Crystal	Case	Theory	Remark	Bader charge of the attacked Al [e]	Bader charge of the leaving O [e]	Bader charge of the molecule's O [e]	Bader charge of the transferred H [e]
amorphous LaAlO3	reaction Al-O + CH3OH → Al-OCH3 + H-O of one molecule with one Al-O bond, at one 1.75 Å bond picked as typical, with the attacked Al bonded to 4 O, and the leaving O to 2 Al and 2 La at angles of 85°, 121° and 126° to the bond, with the molecule beside it, before it reacts	r²SCAN+rVV10	a learned potential made the glass; other bonds change too	2.47	-1.59	-1.25	0.64